Simulation summary

Calculations on AlGaGe2O7 (space group Cc) with r²SCAN yield a CBM effective mass of 0.36 m0.

With BEEF-vdW, we obtain for Ba2AuN (space group R3m) (remark: doubtful) a CBM effective mass of 0.46 m0.

With HISS, we obtain for ordered Mg0.2Cd0.8Se (space group I-4, tetragonal) a CBM effective mass of 0.15 m0.

With WC, we obtain for Cs6BiSbTe6 (space group R3m, rhombohedral) a CBM effective mass of 0.50 m0.

Calculations on YInN2 (space group Pmmm, orthorhombic) with EV93 yield a CBM effective mass of 0.17 m0.

With r²SCAN, we obtain for TaVP2O10 (space group P4mm, tetragonal) a CBM effective mass of 1.85 m0.

With rev-vdW-DF2, we obtain for an atomically thin sheet of ordered W0.75Mo0.25S2 (space group Pm, monoclinic) (2L) (remark: doubtful) a CBM effective mass of 0.52 m0.

With LDA, we obtain for RbHgF2Br (space group P21/m, monoclinic) a CBM effective mass of 0.58 m0.

With GGA-PBEsol, we obtain for MgHgZn2S4 (space group R3m, rhombohedral) a CBM effective mass of 0.14 m0.

With r²SCAN, we obtain for Tl2HfSe3 (space group P21/m, monoclinic) a CBM effective mass of 0.61 m0.

With HSE06+D3(BJ), we obtain for a sheet of WMo4Se10 (space group Cm) (2 layers) a CBM effective mass of 0.44 m0.

Calculations on an atomically thin sheet of BaSbSe2F (space group P21/c, monoclinic) (1L) with HSE06+D3 yield a CBM effective mass of 0.27 m0.

With r²SCAN+D3(BJ)-ATM+SOC, we obtain for Sn3S5Se (space group P31m, trigonal) a CBM effective mass of 0.45 m0.

Calculations on MoTlOI4 (space group C2) with r²SCAN+rVV10 (remark: not the ground state) yield a CBM effective mass of 0.71 m0.

Calculations on K4LiCuAsSb (space group Cm, monoclinic) with PBEsol+D3 yield a CBM effective mass of 0.24 m0.

With GGA-PBEsol, we obtain for NaAgAl2Se4 (space group I-4, tetragonal) a CBM effective mass of 0.17 m0.

Calculations on BaAu2SnSe4 (space group I222, orthorhombic) with GGA-PBEsol yield a CBM effective mass of 0.43 m0.

With MVS, we obtain for Be6CdHgS8 (space group F-43m, cubic) a CBM effective mass of 0.27 m0.

Calculations on an atomically thin sheet of Sb2SSeI2 (space group Pm, monoclinic) (2L) with rVV10 yield a CBM effective mass of 0.25 m0.

Calculations on AgCuIn2Se4 (space group I-42m, tetragonal) with HSEsol yield a CBM effective mass of 0.06 m0.

With rev-vdW-DF2, we obtain for ordered MoS0.75Te1.25 (space group Cm, monoclinic) (remark: doubtful: the gap is so narrow that the bands may be inverted) a CBM effective mass of 0.65 m0.

With HSE, we obtain for NaICl2 (space group P63/mmc, hexagonal) a CBM effective mass of 0.58 m0.

Calculations on ordered Mg0.5Zn0.5Te (space group Fdd2, orthorhombic) with r²SCAN yield a CBM effective mass of 0.16 m0.

With GGA-PBEsol, we obtain for Ni2PtF8 (space group C2/m, monoclinic) (remark: not the ground state; doubtful) a CBM effective mass of 1.72 m0.

With r²SCAN, we obtain for Ag3InTiSe4 (space group P-43m, cubic) a CBM effective mass of 1.29 m0.

With GGA-PBEsol, we obtain for InAl2Ga3PAs5 (space group Cm, monoclinic) a CBM effective mass of 0.05 m0.

Calculations on an atomically thin sheet of Zr2TiS4Se2 (space group Cm, monoclinic) (1L) with r²SCAN+D3(BJ) (remark: doubtful) yield a CBM effective mass of 0.54 m0.

Calculations on an atomically thin sheet of ordered MoSe1.5Te0.5 (space group C2/m, monoclinic) (1L) with r²SCAN+D3(BJ) yield a CBM effective mass of 0.59 m0.

With HSE, we obtain for Rb2RuI6 (space group Fm-3m, cubic) (remark: doubtful: the run may have ended in a false, metastable or unconverged electronic or spin state) a CBM effective mass of 1.45 m0.

Calculations on K3ScH2F4 (space group C2/m) with r²SCAN (remark: doubtful) yield a CBM effective mass of 7.13 m0.

Calculations on Pb4AtI7 (space group Cm, monoclinic) with r²SCAN+rVV10 yield a CBM effective mass of 0.33 m0.

Calculations on Cs2CdPbO4 (space group P2/m, monoclinic) with r²SCAN yield a CBM effective mass of 0.36 m0.